Within r2SCAN, CdIrF6 [R-3] (remark: the magnetic order is undecided) is found to have a maximum local moment m_max of 0.52 Bohr magnetons, a magnetisation μ0M of 0.10 T and an energy gain of the FM state over the most stable alternative spin configuration of 0.0 meV per magnetic atom.

Within HSE06, AgCu2TaS4 [P-42m, no. 111] is found to have a calculated energy gap of 2.78 eV.

Ga2AlTe3 [C2/m] was studied in r2SCAN+D4, where its modulus of elasticity in shear equals 13 GPa and its modulus of elasticity equals 32 GPa.

Within r2SCAN+rVV10, with independent particles, In4Se [I4/m] is found to have an optical constant k of the film at 193 nm of 1.94, an optical constant n of the film at a wavelength of 193 nm of 0.48 and a thickness needed to block 193 nm light to OD 3 of 61 nm.

YIn(BO3)2 [R-3, no. 148] was studied in HSE06, where its calculated minimum direct band gap equals 6.29 eV, its calculated band gap including spin-orbit coupling equals 5.82 eV, its D_calc equals 4.78 g cm⁻³ and its signed distance to the hull of all other phases (positive above) equals 17 meV per atom.

Pr2Ni2In [P4/mbm, no. 127] was studied in r2SCAN, where its V/N equals 21.9 Å3/atom.

Within r2SCAN, Ni6O7 [R-3, no. 148] (remark: the magnetic order is undecided) is found to have a magnetic moment of 0.15 μB per atom.

AgRhTe4 [P2/m, no. 10] was studied in r2SCAN, where its K0 equals 36 GPa.

a (100)-oriented Ga4P3N surface [Amm2, no. 38] was studied in r2SCAN+rVV10, where its surface formation energy equals 0.83 J/m^2.

Within Boltzmann equation in r2SCAN, chalcopyrite copper aluminum selenide is found to have a relative coherence contribution to the lattice thermal conductivity at 300 K (BTE, r2SCAN) of 1.99 %, a highest-to-lowest directional ratio of lattice thermal conductivity κl at 300 K obtained by solving the BTE with r2SCAN force constants of 1.10, a smallest eigenvalue of the κL tensor at 300 K (r2SCAN-BTE) of 5.46 W/m·K, a mean relative spectral width of the phonon modes at 300 K from Boltzmann transport theory at the r²SCAN level of 1.75 % and a r²SCAN-calculated mean κph at 300 K of 5.64 W/m·K.

YCu2Ge2 [I4/mmm, no. 139] was studied in r2SCAN+rVV10, where its Ep,mid/Ep,max of the three principal plasma energies equals 1, its solar absorptance of a flat surface equals 45 %, its T_vis (daylight, 10 nm thick film) equals 30 %, its plasmonic figure of merit −ε′/ε″ at 633 nm equals 0.08, its R at 633 nm equals 51 % and its polarization-dependent reflectance difference (633 nm) equals 13 points.

a (151)-oriented CrPt5 surface [Cmmm, no. 65] was studied in r2SCAN, where its surface formation energy equals 1.92 J/m^2.

Ba3Sn2P4 [P21/c, no. 14] was studied in r2SCAN's bands fitted to HSE06's (with spin-orbit coupling), where its band-gap energy of the bands employed, from HSE06 with spin-orbit coupling (SOC) equals 1.34 eV.

Within HSEsol, zinc monoxide (ZnO) is found to have a high-frequency dielectric constant ε∞ of 3.78, a min ω_opt(Γ) of 98 1/cm and a maximum zone-center phonon frequency with LO-TO splitting of 599 1/cm. Experiment gives it an electronic permittivity of 3.7 (wurtzite, 298 K).

Within r2SCAN, Y2Ge2O7 [P-1] is found to have a highest Γ-point phonon frequency without LO–TO splitting of 859 1/cm, a Raman scattering efficiency of the strongest peak in the 120–400 cm⁻¹ range of 16.4 10⁻⁹ per cm and steradian, an area of the most intense Raman band in the 120–400 cm⁻¹ range as a percentage of the full-spectrum area of 4 % and a Raman efficiency summed over all non-longitudinal modes between 120 and 400 cm⁻¹ of 178.0 10⁻⁹ per cm and steradian.

Within r2SCAN, CuPt-ordered Ga2AsP is found to have a phononic thermal conductivity κph parallel to the crystallographic a axis at 300 K from the BTE at the r2SCAN level of 43.32 W/m·K, a phonon thermal conductivity along b at 300 K from r²SCAN Boltzmann transport calculations of 43.32 W/m·K, a c-axis lattice thermal conductivity at 300 K from the Boltzmann transport equation with r2SCAN of 39.36 W/m·K, a thermal-conductivity-weighted median phonon mean free path at 300 K from r2SCAN BTE calculations of 341.9 nm, a mean κ_lat at 300 K with no phonon–isotope scattering (r2SCAN phonon BTE) of 43.20 W/m·K and a 4-phonon to total scattering rate ratio for heat-carrying modes (phonon BTE, r2SCAN, 300 K) of 8.1 %. Experimentally, GaP0.5As0.5 (alloy, F-43m) has a thermal conductivity of 0.14 W/(cm K), or 14 W/(m K) (polycrystal, 273 K, Te-, Se- or Si-doped, n = 2-4e18 cm-3).

Within Meep, on r2SCAN+rVV10 with the gap of HSE06, Mg4TeSe2S [P-4m2, no. 115] is found to have an efficiency η of a metalens zone (λ = 633 nm) of 38.3 %.

Within r2SCAN, BaNb4O6 [P4/mmm, no. 123] is found to have an E_form of -2.67 eV per atom.

a (01-15)-oriented Ca2InTaO6 surface [R3, no. 146] was studied in r2SCAN, where its surface formation energy equals 1.45 J/m^2.

Within r2SCAN, a (100)-oriented Li2BaGeTe4 surface [I-42m, no. 121] is found to have an ionization energy of 5.73 eV.

CuMnGaS3 [Cm, no. 8] was studied in Boltzmann equation in r2SCAN (remark: without scattering by spins), where its highest-to-lowest directional ratio of lattice thermal conductivity κl at 300 K obtained by solving the BTE with r2SCAN force constants equals 1.23, its smallest eigenvalue of the κL tensor at 300 K (r2SCAN-BTE) equals 6.93 W/m·K and its r²SCAN-calculated mean κph at 300 K equals 7.67 W/m·K.

Cu3RuO6 [R-3] was studied in r2SCAN, where its E_form equals -0.76 eV per atom.

Within r2SCAN, DyNiAl [P-62m, no. 189] is found to have a K0 of 94 GPa.

Within r2SCAN+rVV10, Ag2ZrF7 [C2/c, no. 15] (remark: the magnetic order is undecided) is found to have a magnetic moment of 0.10 μB per atom.

Within TASK, Sc2Se2S [C2/m, no. 12] is found to have a calculated TASK lowest direct band gap minus fundamental band gap of 0.76 eV.

lanthanum lutetium oxide (LaLuO3) [Pnma, no. 62] was studied in r2SCAN, where its D_calc equals 8.16 g cm⁻³, its signed distance to the hull of all other phases (positive above) equals -10 meV per atom and its cohesive energy Ec equals 7.11 eV per atom.

Within r2SCAN+rVV10, Be2PN3 [Cmc21, no. 36] is found to have a K0 of 234 GPa.

Within Boltzmann transport with scattering in proportion to the density of states (r2SCAN's bands fitted to HSE06's, with spin-orbit coupling), tetradymite (Bi2Te2S) [R-3m, no. 166] (temperature: 600, bands: hse06, doping: 19) is found to have a S (ne = 10¹⁹ cm⁻³, T = 600 K, τ⁻¹ ∝ DOS) of -100 uV/K and a Seebeck coefficient at 600 K and a hole concentration of 10¹⁹ cm⁻³ (scattering rate proportional to the DOS) of -49 uV/K.

a (112)-oriented Mo5Ge3 surface [I4/mcm, no. 140] was studied in r2SCAN, where its WF equals 4.17 eV.

Rb2SnAs2O6 [P-3m1, no. 164] was studied in r2SCAN+rVV10, calibrated, where its isomer shift δ(¹¹⁹Sn) equals 0.15 mm/s.

SrBi2 [Cmcm] was studied in r2SCAN+rVV10, where its ωp,a equals 5.59 eV, its ħω_p,b equals 1.50 eV, its c-axis plasma frequency equals 5.15 eV and its maximum plasma frequency over all directions equals 5.59 eV.

Within r2SCAN+rVV10, Sc3SbTe2 [Immm, no. 71] is found to have an Ep,mid/Ep,max of the three principal plasma energies of 0.93, a solar absorptance of a flat surface of 59 %, a T_vis (daylight, 10 nm thick film) of 51 %, a plasmonic figure of merit −ε′/ε″ at 633 nm of 0.00, a R at 633 nm of 28 % and a polarization-dependent reflectance difference (633 nm) of 2 points.